We ran GGA-PBEsol on a freestanding sheet of ZrPtS₂Se₂ (-0.75% biaxial strain in its plane) and found that its theoretical electronic band gap is 0.6 eV.